hybrid DFT (HSE06) gives V_O–H complex near the a-HfO2/a-InGaZnO4 interface (0.0 Å into the a-HfO2 from interface 1) (remark: one site in one model; includes a wider rearrangement of the stack; a lower structure may be missing; the passivant doesn't stay bonded at the defect; its depth differs with its charge; not checked against measurements) a H binding energy relative to interstitial H 5.6 Å into a-HfO2, positive if bound, EF at the VBM of a-InGaZnO4 of 0.07 eV, a binding energy versus interstitial H 5.6 Å into amorphous HfO2, positive if bound, EF at the center of the a-InGaZnO4 band gap of 0.07 eV and a binding energy (positive if bound) relative to interstitial H 5.6 Å into the amorphous HfO2, Fermi level at the CBM of amorphous InGaZnO4 of 0.07 eV.

r2SCAN+rVV10 gives S/Ru(0001) with 4.0 S atoms nm⁻² adsorbed on the originally clean surface (surface area of 0.76 nm² per cell) a mean Bader charge (added S bonded to 3 Ru, in an hcp hollow) of -0.52 e and a mean S-Ru bond length (added S bonded to 3 Ru, in an hcp hollow) of 2.309 Å.

HSE06 (partly with r2SCAN force constants) + T-matrix and Boltzmann transport gives a Mn-for-Si substitution in beta-N4Si3 (1 × 10^20 defects per cm^3, each with charge -2 and 5 unpaired electrons, no scattering by free carriers, mean over crystal directions) (remark: the same calculation in r2SCAN missed its lab check on dopants that give free carriers; the defect's scattering is probably a little low; leaves out scattering by the defect's spin or reorientation; may not be converged in the phonon mesh; this method makes the pure crystal's conductivity far too high) a kL (T = 300 K, boundary scattering length 20 nm) of 16.1 W/m-K, a kL (T = 300 K, boundary scattering length 100 nm) of 27.9 W/m-K and a kL (T = 300 K, boundary scattering length 1000 nm) of 44.9 W/m-K.

transition-state theory on optB88-vdW//r2SCAN+rVV10 predicts that bis(ethylbenzene)molybdenum adsorbed on a full inhibitor layer of butanethiol (bound by BuSH → C4H9* + S* + ½ H2; 2.7 per nm²), less one molecule per cell, on bare tungsten(110) (A = 1.48 nm² per cell) (remark: not checked against measurements; a structure isn't fully relaxed; with estimated vibrations) has an Arrhenius activation energy of molecular desorption at 250 °C of 1.29 eV, a log10 of the first-order rate constant for molecular desorption in s⁻¹ at 150 °C of 3.0, a log10 of the first-order rate constant for molecular desorption in s⁻¹ at 250 °C of 6.0 and a log10 of the first-order rate constant for molecular desorption in s⁻¹ at 350 °C of 8.0.

DFT (r2SCAN) gives an O atom (bonded to 1 In, 1 Ga and 1 Zn; 2.87 Å from the defect) at an O vacancy (charge 0; the missing O was bonded to 2 Ga and 1 Zn; nearest metals Ga at 1.6 Å, Ga at 1.6 Å, Zn at 2.4 Å, Zn at 3.2 Å and Zn at 3.6 Å) in non-crystalline In–Ga–Zn oxide with [In]:[Ga]:[Zn] = 1:1:2 (remark: not checked against measurements; a learned potential made the glass; with the core hole its sign may differ) an initial-state O 1s core-level shift (CLS) from the mean O binding energy in the defect-free film of -0.14 eV and an O 1s binding energy shift without final-state effects, relative to the same atom in the absence of the defect of 0.01 eV.

PBE0-D3(BJ)//ωB97X-D3(BJ) predicts that dissociative electron ionisation of isolated Sn(NH2)2 (products: Sn(NH2), NH2⁺, 2 e⁻) (remark: not checked against measurements) has a thermodynamic energy threshold E_thr at 0 K of 14.22 eV.

rev-vdW-DF2//r2SCAN+rVV10 gives the removal of one surface atom as H2O(g) on rearranged, initially bare monoclinic HfO2(001) surface at an adsorbed HCl coverage of 5.7 nm⁻² (surface area of 1.05 nm² per cell) (remark: not checked against measurements; a rebuilt layer, which a real surface needn't reach; an upper bound) a removal energy at the easiest site found, with any ligands taken from the surface of 1.38 eV.

CCSD(T)//ωB97X-D3(BJ) gives the gas-phase dissociation MeN=CH2 → H2CN + CH3 (parent molecule: N-methylmethanimine) (remark: not checked against measurements) a D_0 of 3.04 eV.

r2SCAN on r2SCAN+rVV10 geometries gives a surface Rh atom (bonded to 9 Rh, and to Cl of the adsorbate; level with the adsorbate-free surface's top heavy atom; one of 3 alike) beside adsorbed atomic Cl on clean (111) surface of rhodium (at a coverage of 1.01/nm²) a ground-state q_Bader(Rh) of 0.07 e and a final-state partial charge on Rh from Bader analysis, including the charge of the core hole of -0.06 e.

rev-vdW-DF2 gives MoOI adsorbed on Mo(111) an adsorption zero-point energy difference, adsorbed minus free state of 0.03 eV, a sum of net atomic Bader charges over the adsorbate of -0.92 e, a work-function difference between the surface with and without the adsorbate, one adsorbate per 1.2 nm² of 0.14 eV and a highest-frequency harmonic mode of the adsorbate of 610 1/cm.

LAK on r2SCAN geometries gives an In atom (bonded to 5 O at 2.04 to 2.35 Å) in low-density a-InGaZnO4 model with ρ = 5.24 g·cm⁻³ (melt-quench model no. 7, without defects) (remark: such values missed their lab check, which had only other elements; a learned potential made the glass) a quadrupole coupling constant C_Q of ¹¹⁵In of 233 MHz.

hybrid DFT (HSE06) predicts that an Y interstitial defect in Si-I (charge +2, spin 1/2, about C3v symmetry, nucleus: Si with 4 Si at 2.35 Å, 5.99 Å from the atom with the most spin, mean of 3 alike) has a spin-up minus spin-down electron count in the atom's Voronoi cell of 0.007 electrons, a s-projected spin magnetization within the atom's PAW sphere of 0.002 electrons and a l = 1 component of the spin population in the atom's PAW sphere of 0.002 electrons.

RPBE-D3//r2SCAN+rVV10 predicts that atomic N adsorbed on hydroxylated α-Al2O3(0001), with 15.3 bridging OH per nm² (coverage 0.73 per nm², reacted: NH (with H from the surface, on O)) (remark: not checked against measurements; other products may be lower) has an energy of reactive adsorption from the gas phase, negative for exothermic adsorption of -2.12 eV.

hybrid DFT (HSE06) gives an O interstitial defect in α-GeSe [No. 62] (remark: a lower state may be missing; this method missed its lab check) a (0/2-) defect level above the top of the valence band of 1.05 eV and a (0/2-) defect level below the bottom of the conduction band of 0.31 eV.

ωB97M-V//ωB97X-D3(BJ) predicts that the dissociation of gaseous IrHF⁺ into IrF and H⁺ (remark: not checked against measurements; includes a large, rough spin-orbit shift) has a dissociation energy at 0 K of 6.91 eV.

scalar-relativistic r2SCAN predicts that the isolated neutral Mn–Mn diatomic system (lowest electronic state identified) has an energy difference ΔE between the second-lowest and lowest electronic configurations found at a separation of 1.5 Å of 0.54 eV, an energy difference ΔE between the second-lowest and lowest electronic configurations found at a separation of 1.6 Å of 0.12 eV, an energy difference ΔE between the second-lowest and lowest electronic configurations found at a separation of 1.8 Å of 0.09 eV, an energy difference ΔE between the second-lowest and lowest electronic configurations found at a separation of 2 Å of 0.12 eV, an energy difference ΔE between the second-lowest and lowest electronic configurations found at a separation of 2.2 Å of 0.33 eV and an energy difference ΔE between the second-lowest and lowest electronic configurations found at a separation of 2.4 Å of 0.30 eV.

r2SCAN+rVV10 with PBEsol's Born charges and ε∞ gives rutile TiO2 with 2 Y for Ti and 1 O vacancy in 8 formula units (lowest arrangement found, (101) film clamped to the lattice of MoO2, space group P1, the ideal rutile cell's axes, single domain at 0 K and fixed strain) (remark: this method missed its lab check; undoped rutile TiO2 comes out much too soft) a ⟨εs⟩ of 33.7, an out-of-plane static dielectric constant of 39.8, an εa(0) of 28.2, a b-axis static k value of 29.3 and a total (ionic + electronic) dielectric constant in the c direction of 43.4.

rev-vdW-DF2 gives Al(C2H5)Cl adsorbed on Al/Ni-terminated NiAl(110) (remark: this method missed its lab check) an E_f (vs. Al(s), CH4(g), HCl(g), H2(g)) of -1.05 eV.

HSE06 on r2SCAN geometries gives a Ga atom (neighbours O at 1.88, 1.94, 1.97 and 1.98 Å; H at 1.68 Å; nearest metal Ga at 2.81 Å; 1.68 Å from the defect) at interstitial H (charge -1; as H on metal; nearest metals Ga at 1.7 Å, Ga at 2.0 Å, Ga at 2.5 Å, Zn at 2.9 Å and Ga at 3.1 Å) in amorphous Ga-Zn oxide (Ga:Zn = 5:1) (remark: such values missed their lab check; a learned potential made the glass; usually not the lowest form at this charge) a ⁷¹Ga quadrupole coupling constant (C_Q) of -10.3 MHz and an electric-field-gradient (EFG) asymmetry η of 0.73.

BEEF-vdW + harmonic transition-state theory on rescaled rev-vdW-DF2 geometries and vibrations gives outward diffusion of B at the ferromagnetic Co(0001) surface (2.1 B/nm², subsurface (≤ 2.15 Å deep) → surface, most stable site of each) (remark: not checked against measurements) a log₁₀(k/s⁻¹) at 200 °C of -3.6, a log₁₀(k/s⁻¹) at 300 °C of -0.7 and a log₁₀(k/s⁻¹) at 400 °C of 1.3.

r2SCAN-D4/SMD//B3LYP-D4 with 12 explicit outer waters gives [Cu(H2O)4]⁺(aq) + NCS⁻(aq) ⇌ [Cu(NCS)(H2O)3](aq) + H2O (ligand, in any protonation state: thiocyanate) (remark: the same calculation in ωB97M-V/SMD missed its lab check; the method's mean absolute error on like measurements is 1.9 log units) a log10 K_assoc at T = 25 °C of 8.3.

HSE06 on r2SCAN geometries predicts that the (0001) intrinsic stacking fault with ...ABABCACA... stacking in hexagonal BeO [No. 186] has an electron potential-energy step across the fault, towards the cation face of -0.265 eV.

r2SCAN+rVV10 gives perovskite SrZrO3 with 4 Ba for Sr in 8 formula units (one quasi-random cell, stress-free, space group Pmm2) (remark: not checked against measurements) a computed VBM–CBM gap of 4.00 eV.

HSE06 on r2SCAN geometries gives an O atom (bonded to 1 In, 1 Ga and 1 Zn; 2.88 Å from the defect) at interstitial H (charge -1; as H on metal; nearest metals In at 1.8 Å, Zn at 1.9 Å, Zn at 1.9 Å, Zn at 2.3 Å and Ga at 3.2 Å) in non-crystalline In–Ga–Zn oxide with [In]:[Ga]:[Zn] = 2:1:1 (remark: such values missed their lab check; a learned potential made the glass; usually not the lowest form at this charge) a ¹⁷O quadrupolar coupling constant C_Q of 4.69 MHz.